Calculated properties

| Compound | Case | Theory | Highest occupied level of the slab (before the step, relative to vacuum) [eV] | Lowest unoccupied level of the slab (before the step, relative to vacuum) [eV] | Change in the cell's outward dipole (at the transition state, from the surface before the step) [e Å] |
|---|---|---|---|---|---|
| α-cristobalite SiO₂(101) bearing 2.4 OSiMe3 groups and 2.4 OH groups per nm² | reaction O-H* + InMe3 → O-InMe2* + CH4 (first ligand exchange), simulation cell of area 1.63 nm² | r2SCAN+rVV10 | -6.86 | -0.94 | 0.07 |